[DFT (r2SCAN)] WIr5 (Cmmm, no. 65): volume per atom = 14.4 Å3/atom
[DFT (r2SCAN)] NiIn2 (Fm-3m, no. 225), +2% (001) biaxial strain: volume per atom = 20.0 Å3/atom
[r2SCAN+D3(BJ)] Sn3S2Se4 (P3m1, no. 156): volume per atom = 25.2 Å3/atom
[HSE12s] TaW2MoN4 (Amm2, no. 38): volume per atom = 10.1 Å3/atom
[DFT-PBEsol] AlNbO4 (I41md, no. 109): volume per atom = 10.3 Å3/atom
[vdW-DF3-opt2] MgS2 (Pa-3, no. 205), +2% (001) biaxial strain: volume per atom = 19.4 Å3/atom
[DFT (r2SCAN)] RbIBrCl (R3m, no. 160): volume per atom = 36.2 Å3/atom
[DFT-PBEsol] AuInSn (P42/mmc, no. 131): volume per atom = 24.0 Å3/atom
[OFR2] TaTi2W3 (P4/mmm, no. 123): volume per atom = 16.0 Å3/atom
[hybrid DFT (HSE06)] W5Ru3 (P-4m2, no. 115): volume per atom = 15.0 Å3/atom
[r2SCAN+D3(BJ)] TeS2 (R-3m, no. 166), +1.2% axial strain in the [11-20] direction: volume per atom = 24.9 Å3/atom
[DFT-PBEsol] SnSiP2 (I-42d): volume per atom = 20.7 Å3/atom